First-principles data

We ran r2SCAN on the (001) surface of Sc7Pd40Sn8Si (I4/mmm) and found that its γ_surf is 1.44 J/m^2.

We ran r2SCAN on the (112) surface of ScTiRu4AlSi (P4/mmm) and found that its γ_surf is 2.21 J/m^2.

When the (100) surface of PbTa2S4 (Pmc21) (another cut) is calculated with r2SCAN, the γ_surf is 0.34 J/m^2.

When a (110)-oriented surface of wolframite-type TaScO4 is calculated with r2SCAN, the γ_surf is 1.35 J/m^2.

When the (001) surface of Mg2Nb5Ir5Zn3Sb2 (Imm2) is calculated with r2SCAN (remark: may be polar), the γ_surf is 1.83 J/m^2.

When the (010) surface of AlVO4 (Cmcm) is calculated with r²SCAN+rVV10, the γ_surf is 0.89 J/m^2.

When the (3-1-21) surface of Eu6TeO12 (R-3) is calculated with r2SCAN, the γ_surf is 1.02 J/m^2.

When a (121)-oriented surface of orthorhombic AlCrSb2 (Imm2, orthorhombic) is calculated with r²SCAN+rVV10, the γ_surf is 0.91 J/m^2.

When the (010) surface of Ba2Y3Te6 (C2/m) is calculated with r²SCAN+rVV10, the γ_surf is 0.61 J/m^2.

When a (11-20)-oriented surface of rhombohedral AlBiO3 is calculated with r2SCAN (remark: perhaps lowered by a distortion), the γ_surf is 0.98 J/m^2.

When the (310) surface of ScHf6Zr3N12 (P2/m) is calculated with LDA, the γ_surf is 1.58 J/m^2.

When the (01-18) surface of Ca2Ir5Ga2 (R-3m) is calculated with r2SCAN, the γ_surf is 1.72 J/m^2.